Mg2In (P-62m): calculated and measured properties

Lattice constant a. In the lab it is 8.27 Å (Fe2P type). Calculations give 8.263 Å with DFT-PBEsol and 8.158 Å with DFT (r2SCAN).

Superconducting temperature. Measurements give 3.2 K. Calculations give 0.26 K with r2SCAN, by McMillan's formula, 0.21 K with DFT (r2SCAN), 0.27 K with r2SCAN, by Allen and Dynes formula, 0.3 K with isotropic Eliashberg theory in PBEsol and 0.3 K with anisotropic Eliashberg theory in PBEsol.

Band gap. Experiment gives 0 eV (a metal, no gap). Calculations give 0.00 eV with DFT-PBEsol, 0.00 eV with hybrid DFT (HSE06), 0.00 eV with DFT (r2SCAN), 0.00 eV with optB88-vdW, 0.00 eV with PBEsol+D3, 0.00 eV with rSCAN, 0.00 eV with HSE12, 0.00 eV with TPSS and 0.00 eV with vdW-DF2.